We ran PBEsol on rescaled r2SCAN geometries on a free-standing 1.04 nm diameter [110] nanowire of Au (Fm-3m, cubic) (14-atom repeat unit) (remark: not checked against measurements) and found that its excess energy with respect to bulk at 0 K is 0.497 eV per atom and its effective surface energy γ_eff at 0 K (excess energy per nominal area) is 1.20 J/m².

We ran r2SCAN meta-GGA on H(i)-S(O) in monoclinic HfO2 (charge +3, at a 3-fold site of O, C1 symmetry, atom: the defect's H, with 1 O and 1 Hf as neighbours) and found that its single-atom spring constant k_max along the stiffest direction with all other atoms clamped is 43.2 eV/Å², its on-site force constant along the intermediate principal axis (all other atoms fixed) is 2.96 eV/Å², its smallest eigenvalue of the on-site force-constant matrix with all other atoms held fixed is 2.22 eV/Å² and its ΔZPE (H − D, harmonic approximation) is 90 meV.

We ran one-shot HSE06 on r2SCAN+rVV10 orbitals and geometries on an unsupported (11-20) slab of corundum-type α-Ga2O3 (space group R-3c) containing 4 cation layers (clean slab, indexed to a 5.0 × 5.0 × 13.4 Å bulk cell) (remark: not checked against measurements; it may have no barrier to the lower form; only metastable) and found that its surface energy γ (mean of both faces) is 1.47 J/m² and its energy relative to the bulk β (C2/m) phase is 516.3 meV per cation.

When the decomposition of chemisorbed or physisorbed CH2NH2 to surface-bound CHNH2 and H on Hf/N-terminated HfN(100) is calculated with r2SCAN+rVV10//rev-vdW-DF2 (remark: the same calculation in rev-vdW-DF2 missed its lab check; the program warned about an electronic state), the E_a from the adsorbed reactant is 1.68 eV.

We ran r2SCAN meta-GGA on an O atom (bonded to 1 In, 1 Ga and 2 Zn; to 1 In, 1 Ga and 1 Zn without the defect; 3.69 Å from the defect) at an O vacancy holding one H (charge +1; as H on metal; the missing O was bonded to 1 In, 1 Ga and 2 Zn; nearest metals Zn at 1.7 Å, Zn at 1.8 Å, Ga at 2.1 Å, In at 3.0 Å and Zn at 3.2 Å) in amorphous InGaZnO4 quenched at 3 K/ps (remark: such values missed their lab check; a learned potential made the glass; includes a lasting rearrangement of the glass) and found that its electric quadrupole coupling constant C_Q of the O-17 nucleus is 1.94 MHz and its electric field gradient asymmetry parameter is 0.38.

We ran r2SCAN+rVV10 on the reaction Al-O + H2S → Al-SH + H-O of one molecule with one Al-O bond in Al2O3 with an amorphous structure (minimum over the sampled bonds of this type) (remark: this method missed its lab check on reaction energies; a learned potential made the glass; the search is unsure in glasses with a metal; the attacked bond doesn't fully break) and found that its reaction energy relative to the gas-phase molecule and the pristine glass (negative = exothermic) is 0.09 eV.

When the W(Mo) defect in MoSi2 (I4/mmm, tetragonal) is calculated with LAK + defect scattering theory (remark: not checked against measurements; only the initial slope, as a whole at.% may add far less; spin-orbit coupling would change it), the isotropic average of the dilute-limit defect resistivity per at.% is 0.796 μΩ cm per at.%.

We ran HSE06//r2SCAN+rVV10 on the F/NH-terminated β-Si3N4(0001) surface (6.0 F and 6.0 NH per nm²) after replacement of 4.0 N atoms per nm² with 3 F each (1.50 nm² surface cell) (remark: a rebuilt layer, which a real surface needn't reach) and found that its energy of the highest occupied electronic state in the slab's upper half, with the vacuum level at zero is -8.24 eV and its lowest empty level of the top half of the slab, measured from vacuum is -1.77 eV.

When the gas-phase reaction HfCl2(NH2)2 → HfCl2(NH2) + NH2 is calculated with r2SCAN-D4//PBE0-D3(BJ) (remark: not checked against measurements), the BDE_298 is 425.3 kJ mol⁻¹.

We ran BEEF-vdW on rev-vdW-DF2 geometries on an ordered monolayer of the aminosilane C10H17NSi (O-H* + R-SiMe2(NMe2) → O-SiMe2R* + HNMe2, R = phenyl) on OH-terminated α-quartz SiO2(0001) with 9.7 geminal OH groups per nm² (surface density 1.95 molecules per nm², 2 in each cell) (remark: not checked against measurements) and found that its energy change per molecule on reaction of the gas with the uncoated surface (negative if energy is released) is -0.81 eV.

When H(i)-H(i) in C (Fd-3m, cubic) (charge 0, C3v symmetry, atom: the defect's H with the longer distance to its nearest C, with 2 C as neighbours) is calculated with r2SCAN meta-GGA, the highest local vibrational mode (LVM) frequency with only this atom allowed to move is 3694 1/cm, the Einstein wavenumber along the intermediate principal axis (all other atoms fixed) is 1035 1/cm and the lowest vibrational wavenumber from the single-atom partial Hessian (all other atoms frozen) is 1028 1/cm.

We ran r2SCAN+rVV10 on SF4 on the Si(100)-(2×1):Cl surface, one Cl on every dimer atom (coverage 0.85 per nm², reacted: split into SF2 (unbound) and 2 × F (on Si), 2 S-F bonds opened) (remark: not checked against measurements; other products may be lower) and found that its adsorption energy with surface reaction, referenced to the gas-phase molecule (exothermic negative) is -2.54 eV.

We ran r2SCAN+rVV10 on Ce-doped polar orthorhombic HfO2 (Pca2₁) with Ce on 6.25% of cation sites (stress-free cell, one SQS of composition Hf30Ce2O64, uniform +P to -P reversal, polar ↔ spacer layers) and found that its average anion displacement relative to the cations is 0.559 angstrom and its average dynamical charge per anion along the switching path is -1.94 e.

When the initial uptake of dicarbonyl(methylcyclopentadienyl)(nitrosyl)molybdenum with no inhibitor on bare Mo(110) surface versus the β-Si3N4(0001) surface with 6.0 OH per nm² and 6.0 NH per nm² (precursor partial pressure 10 Pa) is calculated with transition-state theory on r2SCAN+rVV10 (no better than guessing on published processes) (remark: this method missed its lab check on sticking probabilities; first steps on ideal surfaces, not a film's selectivity; the slab has a lower form; this approach missed its lab check on selectivity; uptake on Mo(110) may be too high; uptake on hydroxylated Si3N4 may be too high), the log10 of the uptake rate on Mo(110) over that on hydroxylated Si3N4 at 150 °C is 14.4, the log10 of the uptake rate on Mo(110) over that on hydroxylated Si3N4 at 250 °C is 12.8 and the log10 of the uptake rate on Mo(110) over that on hydroxylated Si3N4 at 350 °C is 11.7.

We ran r2SCAN meta-GGA on wurtzite AlN with Gd on 8.33% of the cation sites (stress-free, one quasi-random Al44Gd4N48 cell, uniform polarization reversal through the layered hexagonal structure) (remark: the same calculation in r2SCAN+rVV10 missed its lab check; real films switch at far lower fields) and found that its forward intrinsic coercive field (maximum-slope estimate from the switching path) is 30.9 MV/cm and its intrinsic coercive field from max. dE/dP along the path, backward switching is 30.9 MV/cm.

We ran rev-vdW-DF2 on anti-CdI2-type Ti2O and found that its V/N is 12.1 Å³ per atom.

When a Mo atom (bonded to 6 C, and to 2 Al of the surface) of intact adsorbed Mo(CO)6 on pristine RuAl (110) facet (θ = 1.00 nm⁻²) is calculated with PBEsol ΔSCF on r2SCAN+rVV10 geometries (remark: not checked against measurements; at best metastable, as a reacted form is lower; less sure for a transition metal in a compound), the Mo 3d5/2 core-level shift vs. Mo bonded to 6 C in gaseous molybdenum hexacarbonyl (adsorbate-free surface work function added) is -2.27 eV.

We ran r2SCAN-D4/SMD//B3LYP-D4 with 12 explicit outer waters on the reaction [Co(C2HO4)(H2O)5]⁺ ⇌ [Co(C2O4)(H2O)4] + H2O + H⁺ in aqueous solution (ligand, in any protonation state: oxalate) (remark: the same calculation in ωB97M-V/SMD missed its lab check; the method's mean absolute error on like measurements is 2.6 log units) and found that its pK_a at 25 °C is -2.7.

When the displacement of H2O from [In(H2O)6]³⁺ by C3H10N2 to form [In(C3H11N2)(OH)(H2O)4]³⁺ in aqueous solution (ligand, in any protonation state: 1,3-diaminopropane) is calculated with ωB97M-V/C-PCM//B3LYP-D4 with no outer waters (remark: the same calculation in ωB97M-V/SMD missed its lab check), the common logarithm of the equilibrium binding constant at 25 °C is 21.1.

We ran r2SCAN meta-GGA on a Zn atom (bonded to 3 O; 2.50 Å from the defect) at interstitial H (charge -1; as a hydroxyl; nearest metals Zn at 2.5 Å, Zn at 2.5 Å, Zn at 2.6 Å, Zn at 2.8 Å and Zn at 3.0 Å) in amorphous oxide with a metal composition of In:Ga:Zn = 1:3:6 (remark: not checked against measurements; a learned potential made the glass; it may ionize in a larger cell; metals trap two of the electrons, and in HSE06 such forms are almost never as stable as charge +1; without the cell's charged background, about 0.2 eV higher per unit of positive charge; with the core hole its sign may differ) and found that its initial-state Zn 1s core-level binding energy shift relative to the Zn average in the defect-free film is -0.12 eV and its defect-induced initial-state shift in the Zn 1s binding energy of the same atom is -0.38 eV.

When a Si atom (bonded to 1 O at 1.67 Å and 3 Si at 2.35 to 2.37 Å; 4.4 Å from the defect's centre; 0.6 Å into the Si from the interface) at interstitial H (charge -1; 4.5 Å into the Si from the interface) in a stack of SiO2 on (110) silicon is calculated with PBEsol ΔSCF on HSE06 geometries (remark: atoms' shifts narrowly missed their lab check; one small model of the interface; the frozen core made Si's shifts 12% too large in test molecules), the Si 2p binding energy shift with respect to the average in the interior of defect-free silicon is 0.44 eV, the Si 2p initial-state shift with respect to the average binding energy in the interior of the silicon without the defect is 0.08 eV and the Si 2p BE shift due to core-hole screening, relative to the mean line inside the Si in the absence of the defect is 0.36 eV.

When the oxidation of the Si–Ge bond in Si(OSiH3)3-GeH3 (a cluster model of native-oxide-covered SiGe) by aqueous peracetic acid (multistep oxidation in 1 M etchant with 3 extra explicit solvent waters) is calculated with r2SCAN-D4/SMD//B3LYP-D4 (remark: this method missed its lab check; in ωB97M-V/SMD it lies below a neighboring minimum, so is no barrier from that side), the first transition-state free energy with respect to infinitely separated reactants (silicon–oxygen bond formation and hydrogen transfer, 25 °C) is 58.2 kJ mol⁻¹.

We ran HSE06 (relaxed in HSE06) on the O-site F dopant in amorphous InGaZnO (In/Ga/Zn = 2/1/1) (E_F − E_CBM = 0, vs. ½F2 and ½O2) (remark: a learned potential made the glass; not checked against measurements; the sites that gave a value needn't be typical; some sites trap no further electrons; some of its traps are shallow in r2SCAN, and may ionise in a larger cell) and found that its formation energy standard deviation among defect sites, charge -1 is 0.93 eV.

We ran ωB97M-V/C-PCM//B3LYP-D4 on the aqueous cleavage of the Si-Si bond of Si(SiH3)F2-SiH3 (a cluster model of silicon) by water (helped by HF) (3 further explicit waters, etchant at 1 mol/L, an alternative to the lowest path found, associative path) (remark: this method missed its lab check) and found that its overall free-energy barrier ΔG‡ (25 °C, largest climb from the reactants or any earlier minimum) is 115.3 kJ mol⁻¹.